Computed values

When Sc substituting for Ca (next to 1 Bi, 8 Ca and 4 In) in Ca4InBi (P4mm) (1 in 16) is calculated with PET-MAD-S 1.6 (machine-learned potential), the energy of substitution is 0.97 eV.

We ran PBE+D3(BJ) on Mg_Li in tetragonal Na2Li2Ba3SrH12 (P-4m2, #115) (1/4 substitution) (remark: doubtful: it includes the strain energy of another functional's geometry) and found that its energy of substitution is 0.90 eV.

We ran PBEsol on O_C in hexagonal Nb4C2PS (P-6m2, #187) (+2.4% biaxial strain in the (0001) plane, 1/8 doping) (remark: doubtful: it includes the strain energy of another functional's geometry) and found that its energy of substitution is -1.23 eV.

When Zn substituting for In (next to 3 As and 1 Sb) in InAlSbAs (P3m1) (1 in 9) is calculated with LDA (remark: doubtful), the energy of substitution is -0.01 eV.